crystal	space group	system	functional	remark	result
Ga2NP	P-6m2	lattice fixed to that of Al2NP	GGA-PBE	doubtful	DOS within ~0.2 eV of EF 0.066 states/eV per atom
ordered Sn1.5Si0.5C	P3m1	(0001) in-plane biaxial strain of +1.2%	r2SCAN+rVV10	-	DOS within ~0.2 eV of EF 0.277 states/eV per atom; strain energy Es 4.110 meV per atom; average in-plane stress (tensile positive) 2.777 GPa